compound  method  d(F–Si) in the adsorbate [Å]  d(Si–Cl) in the adsorbate [Å]
SiCl2F2* on Si-terminated ZrSi2(021) (c < a < b)  rev-vdW-DF2  1.58  2.02